Calculated properties

Within PBEsol, Mg-site Cu in karrooite (Ti₂MgO₅) (Cmcm, no. 63) (site fraction 1/6) is found to have a ΔE_sub of 5.31 eV.
Cr-site W in tetragonal CrN (I4/m, no. 87) (site fraction 1/12) was studied in r²SCAN, where its ΔE_sub equals 0.57 eV.
Cd substituting for Ta in Ba4Ta2O9 (P63/m) (1 in 4) was studied in PBEsol, where its ΔE_sub equals 12.26 eV.
Si-site Zn in tetragonal Ni₂MgSi₂ (I4/mmm, no. 139) (site fraction 1/10) was studied in HSE06, where its ΔE_sub equals 0.91 eV.